Calculated properties

compound, symmetry, functional, result
CaC2N2S2, #15, PET-OMAD-S (machine-learned potential), heat of formation -0.4 eV/atom
Sr2ZnO3, #164, sX-LDA, electron effective mass 0.35 m0